First-principles data

Compound  System  Theory  Remark  Result
rock salt AlN with Hf on 2.08% of the cation sites and C on 2.08% of the anion sites  stress-free, one quasi-random Al47HfCN47 cell  r²SCAN+rVV10  -  mean Bader charge of Al 2.54 e; mean Bader charge of Hf 2.34 e; mean Bader charge of N -2.53 e; mean Bader charge of C -2.94 e
layered hexagonal (held flat) AlN with Si on 6.25% of the cation sites and compensating vacancies on 2.08% of the cation sites  clamped to the wurtzite phase's (0001) plane at +3% biaxial strain, one quasi-random Al44Si3N48 cell  r²SCAN+rVV10  -  mean Bader charge of Al 2.53 e; mean Bader charge of Si 3.18 e; mean Bader charge of N -2.52 e
tetragonal P42/nmc Hf₀.₂₅Zr₀.₇₅O₂ with Al substituting 6.25% of the cation sites and charge-compensating vacancies on 1.56% of the O sites  stress-free, one quasi-random Zr23Hf7Al2O63 cell  r²SCAN+rVV10  -  mean Bader charge of Al 2.58 e; mean Bader charge of Zr 2.69 e; mean Bader charge of Hf 2.73 e; mean Bader charge of O -1.37 e
sphalerite-type AlN with As on 4.17% of the anion positions  stress-free, Al48N46As2 cell  r²SCAN+rVV10  -  mean Bader charge of Al 2.48 e; mean Bader charge of N -2.49 e; mean Bader charge of As -2.28 e
AlN, layered hexagonal, buckling suppressed by constraint, cation-site dopants Sr (12.5%) and Hf (12.5%)  stress-free, one quasi-random Al36Sr6Hf6N48 cell  r²SCAN+rVV10  -  mean Bader charge of Al 2.50 e; mean Bader charge of Hf 2.35 e; mean Bader charge of Sr 1.40 e; mean Bader charge of N -2.34 e
cation-anion co-doped Hf₀.₅Zr₀.₅O₂ (Al on 6.25% of metal sites, F on 3.12% of anion sites) in the antipolar orthorhombic Pbca phase  stress-free, one quasi-random Hf15Zr15Al2O62F2 cell  r²SCAN+rVV10  -  mean Bader charge of Al 2.60 e; mean Bader charge of Hf 2.73 e; mean Bader charge of Zr 2.69 e; mean Bader charge of O -1.37 e; mean Bader charge of F -0.87 e
AlN in the NaCl (B1) structure containing 8.33% magnesium and 8.33% germanium on the metal sites  stress-free, one quasi-random Al40Mg4Ge4N48 cell  r²SCAN+rVV10  -  mean Bader charge of Al 2.54 e; mean Bader charge of Ge 2.19 e; mean Bader charge of Mg 1.72 e; mean Bader charge of N -2.44 e
antipolar Pbca phase of Hf₀.₅Zr₀.₅O₂ with Al and V substituted on 9.38% and 9.38% of the cation sites, respectively  stress-free, one quasi-random Hf13Zr13Al3V3O64 cell  r²SCAN+rVV10  -  mean Bader charge of Al 2.60 e; mean Bader charge of Hf 2.72 e; mean Bader charge of Zr 2.69 e; mean Bader charge of V 2.33 e; mean Bader charge of O -1.33 e
AlN, layered hexagonal, buckling suppressed by constraint, cation-site dopants Ga (8.33%) and La (8.33%)  stress-free, one quasi-random Al40Ga4La4N48 cell  r²SCAN+rVV10  -  mean Bader charge of Al 2.51 e; mean Bader charge of Ga 1.69 e; mean Bader charge of La 1.77 e; mean Bader charge of N -2.38 e
t-phase (P42/nmc) HfO₂ with Al and Gd dopants on 6.25% and 6.25% of the cation sites and compensating vacancies on 3.12% of the O sublattice  stress-free, one quasi-random Hf28Al2Gd2O62 cell  r²SCAN+rVV10  the tetragonal cell is distorted, and is tetragonal only on average  mean Bader charge of Al 2.58 e; mean Bader charge of Hf 2.73 e; mean Bader charge of Gd 2.22 e; mean Bader charge of O -1.39 e
Al-doped antipolar orthorhombic Pbca ZrO₂ with 12.5% Al on the cation sites and 3.12% charge-compensating O vacancies on the O sites  clamped to the polar phase's (111) plane at 0% biaxial strain, in its own lowest orientation, one quasi-random Zr28Al4O62 cell  r²SCAN+rVV10  -  mean Bader charge of Al 2.59 e; mean Bader charge of Zr 2.68 e; mean Bader charge of O -1.38 e
Mg/V co-doped zinc-blende AlN (8.33% Mg and 4.17% V, as fractions of cation sites)  stress-free, one quasi-random Al42Mg4V2N48 cell  r²SCAN+rVV10  -  mean Bader charge of Al 2.49 e; mean Bader charge of V 2.00 e; mean Bader charge of Mg 1.69 e; mean Bader charge of N -2.40 e
antipolar Pbca phase of ZrO₂ with Al and Ta substituted on 6.25% and 6.25% of the cation sites, respectively  clamped to the polar phase's (001) plane at 0% biaxial strain, in its own lowest orientation, one quasi-random Zr28Al2Ta2O64 cell  r²SCAN+rVV10  -  mean Bader charge of Al 2.60 e; mean Bader charge of Zr 2.69 e; mean Bader charge of Ta 3.04 e; mean Bader charge of O -1.35 e
Al₀.₇₅Sc₀.₂₅N in the NaCl (B1) structure containing 2.08% magnesium and 2.08% zirconium on the metal sites  stress-free, one quasi-random Al34Sc12ZrMgN48 cell  r²SCAN+rVV10  -  mean Bader charge of Al 2.53 e; mean Bader charge of Sc 1.89 e; mean Bader charge of Mg 1.71 e; mean Bader charge of Zr 2.38 e; mean Bader charge of N -2.35 e